First-principles data

According to r2SCAN meta-GGA, Hg2B23P10As10Sb5 [P1] (middle pair) has a minimum distance between the two mercury atoms of 3.954 Å.